Computed values

Compound & Symmetry & Method & Remark & d$_{min}$(Br-Sc) [Å] \\
\hline
ScBr3 & R-3 & rev-vdW-DF2 & has imaginary modes & 2.653 \\